Computed values

At the DD-PBE0 on r2SCAN+rVV10 geometries level, anatase TiO<sub>2</sub> co-doped with 1 Y and 1 P on Ti sites per 16 formula units (lowest arrangement found, stress-free, space group Pm) (remark: not checked against measurements) shows a calculated band gap E<sub>g</sub> of 3.6 eV.

According to HSE06 on r2SCAN+rVV10 geometries, a bilayer of GaSe-type GaInSe2 (Se-Ga-In-Se from the bottom) on ZrSe2 in AbC BaaB stacking (sites lettered from the bottom, anions in capitals, strained to a common lattice) (remark: not checked against measurements) has a calculated band gap E<sub>g</sub> of 1.2 eV.

According to HSE06 on r2SCAN+rVV10 geometries, zb-ZnO:Ti with Ti on 4.17% of cation sites and compensating cation vacancies on 4.17% (stress-free, one quasi-random Zn44Ti2O48 cell) (remark: this method missed its lab check) has a calculated band gap E<sub>g</sub> (counting any defect levels) of 2.3 eV.

According to DD-PBE0 on r2SCAN+rVV10 geometries, rutile-type TiO<sub>2</sub> with 1 substitutional In on the Ti sublattice and 1 interstitial H per 16-formula-unit cell (lowest arrangement found, stress-free, space group P1) (remark: not checked against measurements; the rutile cell can't hold a distortion that may lower it) has a calculated band gap E<sub>g</sub> of 3.2 eV.